crystal	space group	system	theory	largest Pd–ligand distance in the first coordination shell [Å]	average transverse strain [%]
CeZrPd2Sb2	C2/m	+1.5% uniaxial strain along [11-20]	DFT-PBEsol	2.909	-0.530